DFT results

| Compound | Space group | Functional | Formation energy [eV per atom] |
|---|---|---|---|
| zirconium monogermanide | Fm-3m | r²SCAN | -0.85 |
| ScCuIn2 | I4/mmm | r²SCAN | -0.38 |
| AuAg5Sc6 | Cmmm | r²SCAN | -0.37 |
| Au2Ag | Immm | r²SCAN | -0.06 |